Computed values

compound; space group; case; functional; result
B4CoFe3; Pm, monoclinic; +1% uniaxial strain along [001]; DFT-r2SCAN; "largest Fe–ligand distance in the first coordination shell 2.197 Å; mean transverse strain ε_trans -0.268 %"
ordered Mg0.25Cd0.25Zn0.5S; P3m1, trigonal; -1.5% uniaxial strain along [11-20]; SevenNet-l3i5 (machine-learned potential); atomic volume 22.3 A^3/atom